DFT results

Compound & System & Method & Remark & Segregation energy relative to a substitutional site in bulk Ru (negative = favorable segregation) [eV] \\
\hline
Zr at the (20-21)[1-210] symmetric tilt grain boundary of hcp Ru & Ru substitutional site, 1.2 Å off the boundary plane, 1 solute/0.72 nm² & DFT-r2SCAN & this method missed its lab check & -0.06 \\